At the transition-state theory on r2SCAN+rVV10 (no better than guessing on published processes) level, the initial uptake of tricarbonyl(2,3-dimethylbutadiene)ruthenium with no inhibitor on bare cubic TaN(100), distorted versus methylated amorphous SiO2 (a model of SiOCH), with 2.8 Si-CH3 and 1.4 OH per nm² (under 10 Pa of precursor) (remark: this method missed its lab check on sticking probabilities; first steps on ideal surfaces, not a film's selectivity; one patch of a glass that a learned potential made; the limits are for a further step that takes 1 s or no time; the slab may have a lower form; this approach missed its lab check on selectivity; uptake on SiOCH may be too low; uptake on TaN(100) may be too high) shows a lower bound on log₁₀(r_TaN(100)/r_SiOCH) at 250 °C of 12.0, a lower bound on log₁₀(r_TaN(100)/r_SiOCH) at 350 °C of 11.1, an upper limit of log10 of the uptake rate on TaN(100) over that on SiOCH at 250 °C of 13.6 and an upper limit of log10 of the uptake rate on TaN(100) over that on SiOCH at 350 °C of 13.7.